Task: estimate the PBEsol+U result for CGd₂N₂O₂ (P3̄m1) ((0001) biaxial strain, ε = +0.75%).
Answer: net magnetization 2.00 μ_B/atom

Task: estimate the vdW-DF2 result for Heusler NbCo2Al (Fm-3m) (-1.5% uniaxial strain along [001], other dimensions held).
Answer: net magnetization 0.50 μ_B/atom
As measured, unstrained NbCo2Al (Fm-3m) has a saturation moment per atom of 0.338 μB (at 4.2 or 5 K).

Task: estimate the hybrid DFT (HSE06) result for Cl₂HgMn (C2/m).
Answer: net magnetization 0.00 μ_B/atom

Task: estimate the DFT-PBEsol result for Fe₃Pd₃Pt₂ (P4̄m2).
Answer: net magnetization 1.34 μ_B/atom